Calculated properties

PbGeO₂ in Cm, P = 4 GPa
functional: rev-vdW-DF2
remark: doubtful
hole effective mass (harmonic mean over directions): 2.333 mₑ